HSE06-D3(BJ)//r²SCAN+rVV10 with a CCSD(T) cluster correction gives the etch step (*O)SiF3 + *Si-F → *O-*Si + SiF4(g), where the two that stay were already bonded before the step (SiF4 leaving, with a neighbour's F; once the site has reacted with 1 HF) on SiO2 (amorphous, F coverage 4.1 nm⁻²) (at the Si that starts bonded to F at 1.56, F at 1.57, F at 1.57 and O at 1.61 Å, whose 1.61 Å bond breaks, 1.45 nm² cell) (remark: r2SCAN+rVV10 missed its lab check on barriers; one patch of a glass that a learned potential made; one site of one small amorphous model; the products lie above the transition state; the saddle covers only part of the step; the saddle may be that of another motion; the surface is metastable, as it has a lower form) an activation energy E_a of 2.92 eV and an overall barrier height (greatest energy of any state above any preceding one, desorption steps included) of 3.34 eV.